crystal & system & theory & remark & Cl 2p3/2 binding energy shift relative to Cl bonded to H in gas-phase HCl [eV] \\
\hline
(101)-oriented α-cristobalite SiO2 with a single-silanol surface concentration of 4.9 × 10¹⁴ cm⁻² & Cl atom (in Cl2H2MoO2; bonded to Mo; accepting 2 H bonds from O) of the adsorbed product of the step O-MoCl3(OH)* + H2O → O-MoCl2(OH)2* + HCl (earlier: MoCl5 binds at O-H and loses Cl as HCl, then H2O replaces the grafted group's Cl with OH, releasing HCl), areal coverage of 0.61 per square nanometer & HSE06 ΔSCF on r2SCAN+rVV10 geometries & not checked against measurements; the product may have lower forms & -2.72 \\